DFT results

Cu5SSi2 (Cmcm) by r²SCAN → density ρ 6.14 g/cm3, E_compound − E_competing phases 79 meV/atom, cohesive energy (E_coh) 4.10 eV atom⁻¹, DOS at EF 0.23 per eV per atom
Ga3LaO3 (P1) by r²SCAN → density ρ 5.53 g/cm3, cohesive energy (E_coh) 4.88 eV atom⁻¹, DOS at EF 0.071 per eV per atom
CuO5Sb2Sr (P-1) by r²SCAN → density ρ 5.11 g/cm3, E_compound − E_competing phases 285 meV/atom, cohesive energy (E_coh) 4.32 eV atom⁻¹
lithium indium telluride (R-3m) by r2SCAN+rVV10 → density ρ 5.82 g/cm3, E_compound − E_competing phases 86 meV/atom, cohesive energy (E_coh) 2.98 eV atom⁻¹; vs experimental value: LiInTe2 (tetragonal, I-42d): density 4.87 g/cm³
BiLiS2 (Pnnm) by r2SCAN+rVV10 → density ρ 5.38 g/cm3, cohesive energy (E_coh) 3.38 eV atom⁻¹
CuF8Ta (P2/c) by r2SCAN+rVV10 → density ρ 5.32 g/cm3, E_compound − E_competing phases 24 meV/atom, cohesive energy (E_coh) 4.70 eV atom⁻¹
GeO6Zr2 (C2/c) by r²SCAN → density ρ 5.99 g/cm3, E_compound − E_competing phases 4 meV/atom, cohesive energy (E_coh) 6.70 eV atom⁻¹
BiScO4 (P2/c) by r²SCAN → density ρ 6.97 g/cm3, cohesive energy (E_coh) 5.06 eV atom⁻¹
Li4Nb2Ni3O16Pd3 (C2/m) by r2SCAN+U → density ρ 5.45 g/cm3, E_compound − E_competing phases 35 meV/atom
Sr4MgAs8O24I2 (P-3) by r2SCAN+rVV10 → density ρ 4.78 g/cm3, cohesive energy (E_coh) 4.65 eV atom⁻¹
tellurite (tellurium dioxide), NM calculation by r2SCAN+rVV10 → density ρ 5.80 g/cm3, cohesive energy (E_coh) 3.85 eV atom⁻¹; vs experimental value: TeO2 (P41212): cohesive energy 241.8 kcal/mol; TeO2 (tellurite, Pbca): density 5.91 g/cm³
Cd3Hg2Se5 (Cmc21) by r2SCAN+rVV10 → density ρ 6.57 g/cm3, E_compound − E_competing phases 16 meV/atom, cohesive energy (E_coh) 2.42 eV atom⁻¹